DFT results

Crystal  Case  Functional  Length of the newly formed Si–Br bond in the product [Å]
Si(100)-2×1 with the dangling bond of every dimer atom saturated by one H  etch step (*Si)2(*SiH)Si• + Br2(g) → (*Si)2(*SiH)SiBr + Br(g) (the dangling bond taking Br from Br2), computational cell spanning 1.18 nm² in the surface plane  r²SCAN+rVV10  2.25